DFT-r2SCAN gives tetragonal YSc2Ga9 (P4/mmm) a CIE 1976 lightness of 87, a colour parameter a* of -2, a b* (CIELAB color) of 0.00 and a chroma C* of 2.